Computed values

## gaseous NbF5(thf), name: pentafluoro(tetrahydrofuran)niobium
ωB97M-V//ωB97X-D3(BJ) results
O(2p) character of the hole left by vertical ionisation: 59 %
H(1s) character of the hole left by vertical ionisation: 22 %
C(2p) character of the hole left by vertical ionisation: 14 %
rms radius of the hole orbital for vertical ionization: 1.6 Å

## initially bare ZrN(100) with 2.4 × 10¹⁴ N cm⁻² replaced by O, removal of one surface atom as Zr(g), simulation cell with a 0.84 nm² cross-section parallel to the surface
r²SCAN+rVV10 results
remark: not checked against measurements; an upper bound
energy required for removal at the least strongly held site found, any ligands being taken from the surface: 7.53 eV

## amorphous InGaZnO4 generated with a cooling rate of 3 K/ps, Ga atom (bonded to 4 O at 1.80 to 1.92 Å), quenched, defect-free, sample ID 6
r2SCAN results
remark: such values missed their lab check; a learned potential made the glass
C_Q(⁷¹Ga): -22.9 MHz
asymmetry ηQ of the quadrupole coupling tensor: 0.65

## dissociation of adsorbed CH3CH(CH3)OH into adsorbed CH3CH(CH3)O and H on Ru(0001) with 1.3 preadsorbed ethylbenzene molecules per nm², 1.59 nm² cell, PhEt: ethylbenzene
harmonic transition-state theory on RPBE//rev-vdW-DF2 results
remark: any barrier to entering the layer is left out; may be too fast, as any rise to the separated fragments isn't counted
log10 of the reactive sticking probability at 300 °C, assuming no blocking by the layer: -10.1

## MoF6/AlN(10-10) adsorption system with a bare substrate, intact molecule, surface coverage 1.08 nm^-2
RPBE-D3//r²SCAN+rVV10 results
remark: not checked against measurements; its spin isn't that in which it was relaxed; the gap nearly closes, so it's sensitive to the cell and method; at best metastable, as a reacted form is lower in r2SCAN+rVV10
adsorption energy (negative if bound): -2.34 eV

## Mg_3 on H-terminated Si(100)-(2×1), one H per dimer atom, no reaction with the surface
rev-vdW-DF2 results
remark: the same calculation in r2SCAN+rVV10 missed its lab check
heaped or upright minus flat-lying energy difference: -0.05 eV

## a vacancy of O at the 180° domain wall on (010) in polar orthorhombic (Pca21) HfO2, with the tetragonal pattern kept and the polar layers in register, at -2% biaxial strain across the polar axis, charge 0, defect at (0.25, 0.75, 0.25) of the non-polar parent's cell, 3-fold O site, one defect per 52 Å² of wall
r²SCAN on r²SCAN+rVV10 geometries results
remark: not checked against measurements
domain-wall binding energy of the defect (positive = bound): 0.066 eV
absolute value of the defect energy difference between the two domains: 0.000 eV

## product complex of the gas-phase protolysis RuCp2 + CH3SH → Ru(CH3S)Cp + CpH, spin multiplicity 1
PBE0-D3(BJ)//ωB97X-D3(BJ) results
remark: not checked against measurements
enthalpy relative to the separated reactants at 298 K: 66.0 kJ mol⁻¹

## cubic PtAl2 (space group Fm-3m), I_{i}, host Pt forced off its site and replaced there by I, exposed to 1 bar I2 gas, compound formation suppressed
RPBE on rescaled r²SCAN geometries results
remark: not checked against measurements; the lowest interstitial has a host atom off its site, which may take a high barrier to reach; in the undisturbed crystal it would dissolve less, bind to vacancies much more strongly and perhaps move faster
base-10 logarithm of the solid solubility of iodine at 100 °C in atoms per matrix atom: -38.1
base-10 logarithm of the solid solubility of iodine at 400 °C in atoms per matrix atom: -22.9
base-10 logarithm of the solid solubility of iodine at 800 °C in atoms per matrix atom: -15.9

## (101) face of α-cristobalite (SiO2) bearing 4.9 single silanols (≡Si–OH) per square nanometre, reaction O-GaMe2* + MeNH2 → O-GaMe(NHMe)* + CH4 (co-reactant's ligand exchange; following O-H* + GaMe3 → O-GaMe2* + CH4; the grafted Ga is bonded to one O and one OH of the surface), calculated in a cell of 1.63 square nanometers
HSE06-D3(BJ)//r²SCAN+rVV10 with a CCSD(T) cluster correction results
remark: not checked against measurements; includes a rearrangement of the surface
reactant Ead (negative for exothermic adsorption): -1.23 eV

## O interstitial near the SiO2/Si3N4 interface, distance to interface 2 = 1.4 Å, in a-Si3N4, CN(Si) = 2 at q = +2, CN(Si) = 2 at q = -2
HSE06 results
remark: one site in one model; a metastable level; its depth differs with its charge; this method missed its lab check; includes rebonding
total mass-weighted displacement, 0/-1: 16.7 amu^½ Å

## fluorinated wurtzite ZnO(10-10) (F coverage 11.9 nm⁻²), Cl atom (in Cl3Zr; bonded to Zr, and to Zn of the surface) of reacted ZrCl4 (split into Cl3F2Zr (with F2 from the slab, on O and Zn) and Cl (on Zn)), 0.75 nm⁻² coverage
PBEsol ΔSCF on r²SCAN+rVV10 geometries results
remark: not checked against measurements; the surface is metastable, as it has a lower form; other products may be lower
ΔBE(Cl 2p3/2) vs. Cl bonded to Zr in ZrCl4(g): -0.16 eV

## amorphous In-Zn mixed oxide with a molar In-to-Zn ratio of 2:1, O atom (bonded to 4 In at 2.19 to 2.34 Å), quenched, defect-free, sample ID 6
HSE06 on r²SCAN geometries results
remark: such values missed their lab check; a learned potential made the glass
¹⁷O C_Q: 3.08 MHz

## the aqueous oxidation of the Si-Si bond of SiH-Si at a corner of a ten-atom cage cut from silicon and capped with H, as on a (111) face (a cluster model of silicon) by ClO⁻, 3 further explicit waters, etchant at 1 mol/L, multistep oxidation
ωB97M-V/SMD//B3LYP-D4 results
remark: this method missed its lab check; only the oxidant's O transfer was searched, and its Cl transfer may be much faster
gas-phase electronic term ΔE‡_gas of the Gibbs energy of activation at 25 °C: -78.8 kJ mol⁻¹
continuum solvation correction ΔΔG_solv to the free-energy barrier at 25 °C: 75.2 kJ mol⁻¹
zero-point energy contribution to the Gibbs free energy of activation at 25 °C: 8.3 kJ mol⁻¹
thermal enthalpy contribution to the Gibbs free energy of activation at 25 °C: -0.2 kJ mol⁻¹
−TΔ‡S (25 °C): 56.6 kJ mol⁻¹

## thermal ALD of Ti5Si3 on Si/Ti-terminated Ti5Si3(0001) from Ti(N(CH3)2)4, then SiH2I2, doses: 10 Pa for 2 s then 100 Pa for 10 s, with 5 s purges
a mean-field microkinetic model on r²SCAN+rVV10//rev-vdW-DF2 (worse than guessing on published processes) results
remark: this model missed its lab check; the model has no sink for the precursor's carbon, so any that stays limits growth; no growth of Ti5Si3, with solid SiC favoured; that may be false, as this functional puts deposition too far uphill
net Si GPC at 300 °C: 0.00 atoms/nm²
net Ti GPC at 300 °C: 0.00 atoms/nm²
net Si GPC at 400 °C: 0.00 atoms/nm²
net Ti GPC at 400 °C: 0.00 atoms/nm²

## heavily doped InGaZnO4 (R3m) in which 1.4×10²¹ cerium atoms per cm³ replace 11.1% of the zinc atoms, layered Ga/Zn ordering, periodically repeated neutral impurities, r2SCAN lattice of the pure host crystal, spin-orbit coupling not included
TASK on r²SCAN geometries results
remark: not checked against measurements; the Fermi level is uncertain
EF relative to the CB edge: 1.213 eV

## bare monoclinic ZrO2(001), etch step Br2(g) → Br (on 1 O) + Br (on 2 Zr), with the surface's O-Zr and Zr-O formed, and O-Zr and Zr-O parted (Br2 breaking its Br-Br bond), 1.07 nm² cell
r²SCAN+rVV10 results
remark: the saddle covers only a later part of the step; the saddle may be that of another motion; the surface is metastable, as it has a lower form
Bader charge of the reacting Zr at the TS: 2.59 e
Bader charge of the reacting O at the TS: -1.03 e

## a Si dangling bond (backed by three O) near the interface of SiO2 on Si0.5Ge0.5(001) strained to Si, 3.6 Å into the amorphous SiO2 from interface 2, total charge 0, reaction: Si-H → bare Si + H on a nearby anion
HISS + transition-state theory with a kT/h prefactor results
remark: one path at one site in one model; the same calculation in HSE06 missed its lab check
order of magnitude, log10(k/s⁻¹), of the forward rate with zero-point vibrational energy correction at 125 °C: -37.6
order of magnitude, log10(k/s⁻¹), of the forward rate with zero-point vibrational energy correction at 400 °C: -16.7
log10 kr (s⁻¹, ZPE-corrected, T = 125 °C): -2.7
log10 kr (s⁻¹, ZPE-corrected, T = 400 °C): 3.9

## rock salt Zn0.67Mg0.33O with Se on 4.17% of the anion sites, σ = 0, single SQS configuration, Zn32Mg16O46Se2
r²SCAN+rVV10 results
remark: not checked against measurements
lattice constant a: 4.294 Å

## Zn at the Σ5 [001] symmetric tilt grain boundary with (310) boundary plane in fcc Rh, sitting substitutionally on Rh positions, solute excess counted as 1.09 solute atoms per nm²
PBEsol + Landauer transport results
remark: the same calculation in r2SCAN missed its lab check on pure metals' clean boundaries; may not be converged
change in specific resistance relative to the clean grain boundary: 0.019 fΩ m²
specific resistance (resistance × area): 0.562 fΩ m²
mean electron reflection probability: 56.9 %
Landauer conductance per unit area: 1.012 ×10¹⁵ S/m²

## tetragonal TiAl (space group P4/mmm), substrate-free layer, 1.27 nm thick, parallel to the (110) plane, indices referred to the 4-atom cell, 9 layers, both surfaces Al-terminated, 300 K, current along [001]
PBEsol on rescaled r²SCAN geometries results
remark: not checked against measurements; a lower magnetic state may have been missed
ballistic conductance per unit width at E − EF = -0.2 eV: 9.76 G₀/nm
ballistic conductance per unit width at E − EF = -0.1 eV: 9.60 G₀/nm
ballistic conductance per unit width at E − EF = +0.1 eV: 8.13 G₀/nm
ballistic conductance per unit width at E − EF = +0.2 eV: 9.52 G₀/nm

## Si vacancy with 2 added H atoms near the HfO2/Si(001) interface, in the silicon, 3.1 Å away from interface 1 with HfO2, top (001) face
HISS results
remark: one site in one model; one charge is only metastable; the passivant doesn't stay bonded at the defect; includes a wider rearrangement of the stack; its depth differs with its charge; the same calculation in HSE06 missed its lab check
(+3/+2) charge transition level above the Si VBM: 1.46 eV
(+2/+1) charge transition level above the Si VBM: -0.36 eV

## amorphous oxide with a metal composition of In:Ga:Zn = 2:1:2, In atom (with a share of the trapped electrons; neighbours O at 2.07, 2.22, 2.27 and 2.46 Å; nearest metal In at 2.87 Å; 2.97 Å from the defect) at interstitial H (charge -1; as a hydroxyl; nearest metals Zn at 2.5 Å, In at 2.8 Å, In at 3.0 Å, In at 3.1 Å and Zn at 3.2 Å)
LAK ΔSCF on r²SCAN geometries results
remark: not checked against measurements; a learned potential made the glass; metals trap two of the electrons, and in HSE06 such forms are almost never as stable as charge +1; without the cell's charged background, about 0.2 eV higher per unit of positive charge
In 3d core-level shift (CLS) from the mean In binding energy in the pristine film: -0.40 eV

## amorphous oxide with a metal composition of In:Ga:Zn = 2:3:1, O atom (bonded to 3 In and 1 Zn; 2.96 Å from the defect) at interstitial H (charge +1; as a hydroxyl; nearest metals Ga at 2.4 Å, Ga at 2.6 Å, In at 2.7 Å, Ga at 2.8 Å and Ga at 3.0 Å)
r2SCAN results
remark: such values missed their lab check; a learned potential made the glass; the sign means little, as η is near 1
¹⁷O C_Q: -2.40 MHz
asymmetry ηQ of the quadrupole coupling tensor: 0.93